Computed values

Q: What does HSE06 give for MgZn5S4Se2 (#156) (at 4 GPa)?
A: The calculated electronic band gap is 2.94 eV.

Task: estimate the r²SCAN result for ordered Si0.75Ge0.25C (#8) (Cm order with 42% unlike pairs).
Answer: length of lattice vector a 21.12 angstrom, unit-cell parameter b 3.114 angstrom, unit cell dimension c 5.392 angstrom, ρ 3.970 g/cm³, mean nearest-neighbour (NN) spacing 1.893 angstrom and interaxial angle β in the conventional cell 104.8 degrees

Task: estimate the rMS-RPBEl result for PuGa (I4/mmm) (+2.25% uniaxial strain along [110]).
Answer: average DOS within approximately ±0.2 eV of the Fermi level 2.279 states/eV per atom, spin polarization near E_F 78.25 % and maximum atom-resolved spin moment 5.327 μ_B

Q: What does optPBE-vdW give for Si4CSn2Ge (#1) (Cm order with 67% unlike pairs) (remark: doubtful: it includes the strain energy of another functional's geometry)?
A: The relative energy taking the Cm atomic ordering with 100% unlike-species pairs as zero is -2.844 meV/atom.

Q: What does r²SCAN give for ordered W0.75Mo0.25O3 (#107) (+1% biaxial strain in the (110) plane) (remark: doubtful)?
A: The reciprocal of the direction-averaged inverse hole effective mass is 1.604 m0.

Task: estimate the PBEsol result for Os3Pd4 (#12).
Answer: Θ_D (elastic) 396.5 K

Task: estimate the PBEsol result for WTi2Si2C5 (#160) (at 10 GPa).
Answer: calculated electronic band gap 0.00 eV

Q: What does rVV10 give for CrGa2S4 (P-3m1)?
A: The mean atomic volume is 20.8 Å3/atom.

Q: What does r²SCAN give for In4Hf2SnO12 (#1)?
A: The length of lattice vector a is 6.196 angstrom, the unit-cell parameter b is 6.256 angstrom, the unit cell dimension c is 6.298 angstrom, the ρ is 8.036 g/cm³ and the mean nearest-neighbour (NN) spacing is 2.077 angstrom.

Task: estimate the r²SCAN result for Al2NP (Cm).
Answer: mean atomic volume 14.7 Å3/atom

Q: What does LDA give for CBrN (#129)?
A: The average electron effective mass is 0.83 m0.

Task: estimate the HSE06+D3(BJ) result for ordered TaSe0.75S1.25 (#160).
Answer: calculated electronic band gap 0.00 eV

Task: estimate the HSE06 result for Ba2NbMoO6 (Fm-3m) (at 20 GPa) (remark: not the ground state).
Answer: net spin moment 0.01 μB/atom

Task: estimate the EAM (force field) result for Ta3Ni4 (#139) (+2% uniaxial strain along [100]).
Answer: E_strain -0.840 meV/atom and σ_uniaxial (tensile > 0) -0.939 GPa

Q: What does SCAN give for Sc4NiIn3 (#123) (spins ferromagnetic)?
A: The net spin moment is 0.10 μB/atom.

Task: estimate the AM05 result for Au7Ge (#225) (remark: doubtful).
Answer: average DOS within approximately ±0.2 eV of the Fermi level 0.321 states/eV per atom

Q: What does r²SCAN give for NaGaW2O8 (#164)?
A: The lowest photon energy hν with α ≥ 10 μm⁻¹ is 5.247 eV, the reflectance R at λ = 589 nm is 10.57 %, the index of refraction at 589 nm is 1.963, the optical extinction coefficient at a wavelength of 589 nm is 0.000, the index of refraction at 193 nm is 2.025 and the optical extinction coefficient at a wavelength of 193 nm is 0.953.

Task: estimate the r2SCAN+rVV10 result for PdSe (R-3m).
Answer: ρ 7.967 g/cm³, mean nearest-neighbour (NN) spacing 2.444 angstrom, length of lattice vector a 3.761 angstrom, unit cell dimension c 18.93 angstrom and avg. NN distance at the Pd site (6 neighbors) 2.552 angstrom
In experiments on PdSe (P42/m), the density is 7.8 g/cm³.

Q: What does PBE0 give for LaTlSeTe (#187) (-1.6% biaxial strain in the (0001) plane)?
A: The calculated minimum direct band gap is 3.333 eV, the E_strain is 3.346 meV/atom and the mean biaxial stress (tension positive) is -0.949 GPa.

Task: estimate the PBEsol result for Pb2Sn2AsSb3 (C2/m).
Answer: calculated electronic band gap 0.00 eV

Task: estimate the SCAN+rVV10 result for ordered PuSe0.25S0.75 (#221).
Answer: calculated electronic band gap 0.00 eV

Task: estimate the r²SCAN result for a free-standing 2D crystal of Tl2O.
Answer: length of lattice vector a 3.523 angstrom, mean nearest-neighbour (NN) spacing 2.540 angstrom and thickness between the outermost atoms 3.043 angstrom

Task: estimate the MGGAC result for Mo8Cr (I4/mmm).
Answer: calculated electronic band gap 0.00 eV

Task: estimate the LDA result for Hf2CS MAX phase (#194).
Answer: average DOS within approximately ±0.2 eV of the Fermi level 0.172 states/eV per atom